Computed values

Formula, Space group, Case, Theory, Remark, Result
Li2TlCl3, -, "(010) slab, thickness t ≈ 8 Å (ordered-cell indices), In substitution at the outermost Tl sites", r²SCAN, -, ionization energy 6.6 eV
InFe3Ir4O14, No. 166, -, GGA-PBEsol, not the ground state, DOS within ~0.4 eV of EF 0.742 states/eV per atom; spin polarization P close to the Fermi level -12.81 %; G_VRH 84.49 GPa; E_VRH 220.8 GPa; maximum phonon frequency at Γ (simulation cell) 783.6 cm⁻¹; largest atomic spin magnetic moment 3.620 μB
CsZnAs, No. 12, "(0 1 0) face, thickness t = 4.2 Å", TM, -, ionization energy 3.0 eV
Pd4Au3In2, No. 12, "neutral missing In atom (v_In), 36-atom cell, chemical potentials of the pure elements", HSE, doubtful: it includes the strain energy of another functional's geometry, energy of formation 3.0 eV
VFe2Pt2, C2/m, -, GGA-PBEsol, doubtful, a 8.328 Å; length of lattice vector b 3.729 Å; lattice constant c 5.935 Å; D_calc 13.96 g/cm³; mean distance to the closest neighbouring atom 2.611 Å; conventional unit cell angle β 134.5 deg
Ti2Te, No. 139, "(0 0 1) face, thickness t = 13.1 Å", PBEsol+DMFT, -, largest long-lived d-shell local moment in the paramagnetic state 0.963 μB; maximum short-time (τ = 0) d-shell moment 1.906 μB; quasiparticle mass renormalisation 1.538
Na2MgSnSe4, No. 82, "(1 0 0) face, thickness t = 13.8 Å", GGA-PBEsol, -, mean distance to the closest neighbouring atom 2.625 Å; z_max − z_min of the slab's atomic positions 13.18 Å; minimum interatomic distance 2.460 Å
Y3Ru2Au, No. 123, "(1 1 0) face, thickness t = 7.2 Å", DFT-LDA, doubtful: it includes the strain energy of another functional's geometry, surface energy per unit area 1.8 J m⁻²
Ca2Pt3AgGe4, No. 115, "neutral missing Pt atom (v_Pt) (5-fold site), supercell of 30 atoms", r²SCAN, -, DOS within ~0.4 eV of EF 0.425 states/eV per atom
BaIrGa6, No. 123, "La atom occupying a Ba lattice site (La_Ba), substituted fraction x = 1/4", r2SCAN+SOC, -, DOS within ~0.4 eV of EF 0.364 states/eV per atom
Zr8Ga3Co, No. 89, -, r²SCAN, -, volume per atom 20 A^3/atom
Sc4TiSb5, I4/mmm, "(100) surface, 8.1 Å film", WC, -, calculated Eg 0.0 eV